Calculated properties

According to r2SCAN+rVV10, SrRh3Zn2 (P6/mmm) has a formation enthalpy of -0.36 eV atom⁻¹. At the r2SCAN level, hexagonal V36Rh17GeC18 (P-6m2) shows a formation enthalpy of -0.55 eV atom⁻¹. At the r2SCAN level, Mg6Cu16Si7-type Nb6Ni16Ge7 shows a formation enthalpy of -0.38 eV atom⁻¹. At the r2SCAN level, tetragonal Cu5Sn7 (I4mm) shows a formation enthalpy of 0.15 eV atom⁻¹.